Calculated properties

| formula | symmetry | functional | reflectance (450 nm) [%] | reflectance (550 nm) [%] | reflectance (633 nm) [%] | reflectance (650 nm) [%] |
|---|---|---|---|---|---|---|
| Pd5Sb | Cmmm, #65 | DFT (r2SCAN) | 58 | 60 | 62 | 63 |
| Zr2PdZn6 | P-3m1 | DFT (r2SCAN) | 51 | 52 | 57 | 59 |
| La2Ag5Al5 | Pmmm, #47 | DFT (r2SCAN) | 57 | 57 | 58 | 58 |
| ZrPd4In3 | P4/mmm | DFT (r2SCAN) | 45 | 49 | 42 | 40 |